Computed values

LaZrPd2Ge2 (P-3m1) by PBEsol => density of states within about 0.2 eV of the Fermi level 0.525 states/eV per atom